With optB88-vdW, we obtain for a (010) slab of Y2Rh2Zn in #71 (11.6 Å film) (remark: doubtful: it includes the strain energy of another functional's geometry) an E_surf of 1.7 J m⁻².
Calculations on a (11-20) slab of KZrTe2 in #160 (6.1 Å film) with DFT (PBEsol) yield an E_surf of 0.4 J m⁻².
With vdW-DF3-opt1, we obtain for a (110) slab of SrCuGe in #109 (4.6 Å film) (remark: doubtful: it includes the strain energy of another functional's geometry) an E_surf of 0.9 J m⁻².
Calculations on a (10-10) slab of Sr2MgNiIn6 in #164 (12.0 Å film) with DFT (r2SCAN) (remark: doubtful: the cells may differ in a second way, such as a distortion that only some of them made, so their differences needn't come from the stated change) yield an E_surf of 0.6 J m⁻².
With hybrid DFT (HSE06), we obtain for a (100) slab of V5Ir in #65 (6.4 Å film) (remark: doubtful: it includes the strain energy of another functional's geometry) an E_surf of 3.1 J m⁻².
Calculations on a (010) slab of Sc5ZrSb6 in #12 (18.4 Å film) with DFT (PBEsol) yield an E_surf of 1.2 J m⁻².
With hybrid DFT (HSE06), we obtain for a (100) slab of V2MnPd8 in #12 (13.2 Å film) (remark: doubtful: it includes the strain energy of another functional's geometry) an E_surf of 1.7 J m⁻².
Calculations on a (110) slab of CuIn3 in #11 (7.1 Å film) with DFT (PBEsol) yield an E_surf of 0.6 J m⁻².
Calculations on a (001) slab of Ta5Ru6Pt in #71 (19.0 Å film) with optPBE-vdW (remark: doubtful: it includes the strain energy of another functional's geometry) yield an E_surf of 2.7 J m⁻².
With DFT (LDA), we obtain for a (001) slab of ZrGe3 in #63 (7.6 Å film) (remark: doubtful: it includes the strain energy of another functional's geometry) an E_surf of 1.2 J m⁻².
Calculations on a (110) slab of LiLuNiGe in #216 (8.7 Å film) with DFT (r2SCAN) yield an E_surf of 0.9 J m⁻².
With hybrid DFT (HSE06), we obtain for the (010) surface of Y6ZnSe5 in C2/m (18.2 Å film) (remark: doubtful: it includes the strain energy of another functional's geometry) an E_surf of 0.9 J m⁻².
With PET-OMat-S (machine-learned potential), we obtain for the (11-20) surface of CaHg2 in P6/mmm (9.8 Å film) an E_surf of 0.5 J m⁻².
With DFT (r2SCAN), we obtain for the (11-20) surface of ScBN2 in P3m1 (9.1 Å film) an E_surf of -2.0 J m⁻².
Calculations on a (110) slab of Ti2CoCu in #225 (8.4 Å film) with vdW-DF3-opt2 (remark: doubtful: it includes the strain energy of another functional's geometry) yield an E_surf of 1.9 J m⁻².
Calculations on the (001) surface of Ag4Cu5 in P-1 (5.8 Å film) with hybrid DFT (HSE06) (remark: doubtful: it includes the strain energy of another functional's geometry) yield an E_surf of 1.0 J m⁻².